DFT results

Q: What does r2SCAN on r2SCAN+rVV10 geometries give for a free-standing (-111) film of 6 cation layers cut from monoclinic (P21/c) Hf0.5Zr0.5O2 (Hf and Zr in alternate planes, with 2 H2O taken up on each face, doped with 1 Ge for Hf per 44 Å² cell, dopants in the outermost cation layer at the face with the higher vacuum level before doping) (remark: not checked against measurements; includes a lasting rearrangement of the host)?
A: The dopant solution energy (source: rutile GeO2, sink: monoclinic HfO2) is 0.466 eV per Ge.